Formula; Symmetry; Case; Method; Result
HfZr3C2N2; Cm; (100) biaxial strain, ε = +0.75%; PBE; "lattice constant a 10.85 Å; b-axis lattice constant 3.305 Å; c 5.725 Å; density 8.288 g/cc; avg. NN distance r_NN 2.314 Å; shortest Zr nearest-neighbour distance 2.317 Å"
SrLaInO4; I4mm; -; PBE; "lattice constant a 4.161 Å; c 12.68 Å; density 6.132 g/cc; avg. NN distance r_NN 2.189 Å"